Calculated properties

| Compound | Symmetry | Theory | Result |
|---|---|---|---|
| TiHfSe$_{4}$ | R$\bar{3}$m, no. 166 | DFT (PBEsol) | crystallographic density D$_{x}$ 7.538 g cm⁻³; mean nearest-neighbour distance 2.598 Å; length of lattice vector a 4.865 Å; unit cell dimension c 17.48 Å; mean first-shell distance at the Se site 2.964 Å |
| Ca2Mg3Si | R-3m | DFT (PBE) | crystallographic density D$_{x}$ 2.011 g cm⁻³; mean nearest-neighbour distance 3.133 Å; length of lattice vector a 5.914 Å; unit cell dimension c 14.81 Å; average distance from the Mg site to its 6 nearest neighbors 2.972 Å |